When Tl2Te2Se3 (C2/m) is calculated with r²SCAN+rVV10, the bare plasma frequency ωpl is 4.02 eV, the rms Fermi velocity ⟨v_F²⟩^(1/2) is 8.02 ×10⁵ m/s, the bulk resistivity × electron mean free path is 26.1 ×10⁻¹⁶ Ω m², the minimum plasma energy ħω_p is 0.93 eV, the largest principal plasma frequency is 5.63 eV and the ρλ along the most favorable axis is 14.4 ×10⁻¹⁶ Ω m². We ran r2SCAN on the barium copper gallium silicide BaCuGa2Si (Imm2) and found that its bare plasma frequency ωpl is 4.16 eV, its rms Fermi velocity ⟨v_F²⟩^(1/2) is 6.96 ×10⁵ m/s, its bulk resistivity × electron mean free path is 20.6 ×10⁻¹⁶ Ω m², its minimum plasma energy ħω_p is 3.10 eV, its largest principal plasma frequency is 4.83 eV and its ρλ along the most favorable axis is 15.2 ×10⁻¹⁶ Ω m². When the barium zirconium sulfide Ba3Zr2S6 (R-3c) is calculated with r²SCAN+rVV10, the bare plasma frequency ωpl is 1.39 eV, the rms Fermi velocity ⟨v_F²⟩^(1/2) is 2.72 ×10⁵ m/s, the bulk resistivity × electron mean free path is 77.8 ×10⁻¹⁶ Ω m², the minimum plasma energy ħω_p is 0.87 eV, the largest principal plasma frequency is 2.08 eV and the ρλ along the most favorable axis is 40.6 ×10⁻¹⁶ Ω m². We ran r2SCAN on the nickel gallium antimonide Ni9Ga2Sb (P4/mmm) and found that its bare plasma frequency ωpl is 1.72 eV, its rms Fermi velocity ⟨v_F²⟩^(1/2) is 1.72 ×10⁵ m/s, its bulk resistivity × electron mean free path is 32.3 ×10⁻¹⁶ Ω m², its minimum plasma energy ħω_p is 0.84 eV, its largest principal plasma frequency is 2.03 eV and its ρλ along the most favorable axis is 23.3 ×10⁻¹⁶ Ω m².